Calculated properties

At the rev-vdW-DF2 level, CH3O adsorbed on Rh(111) precovered with 1.9 (Cp) per nm² (1.57 nm² cell) (remark: this method missed its lab check on clean surfaces) shows a formation energy E_f with respect to gaseous CH4, H2O and H2 of 1.00 eV. According to RPBE//rev-vdW-DF2, atomic H adsorbed on Ru(10-15) precovered with 11.8 B per nm² (1.35 nm² cell) (remark: the same calculation in rev-vdW-DF2 missed its lab check on clean surfaces) has an E_f [reference species: H2(g)] of -0.45 eV and an E_ads − E_ads(clean surface), positive if weaker of 0.08 eV.